We ran HSE06 band edges on the r2SCAN+rVV10 line-up on a short-circuited MoN(0001)/ZrO2(111)/MoN(0001) capacitor with a polar Pca2_1 film and Mo-terminated electrodes (sharp-interface monodomain model, 6 cation planes, MoN (NiAs prototype) strained to the film's in-plane cell, cubic fluorite reference for P) (remark: this method missed its lab check; the film became distorted at an interface) and found that its n-type SBH (polarization away from the interface) is 1.67 eV, its φBn at the interface where P points from the film into the electrode is 1.46 eV, its hole barrier height for polarization directed away from the interface is 3.86 eV and its p-type SBH (polarization into the interface) is 4.07 eV.
When the hydroxyl-covered (111) facet of bixbyite-structured In2O3 carrying 3.4 bridged OH groups per square nanometer, after taking up 3.4 HCl per square nanometer (lateral cell area of 1.78 nm²) is calculated with HSE06//r2SCAN+rVV10 (remark: a rebuilt layer, which a real surface needn't reach), the HOMO level of the slab's upper half relative to vacuum is -8.04 eV and the conduction band minimum of the slab's upper half relative to vacuum is -5.13 eV.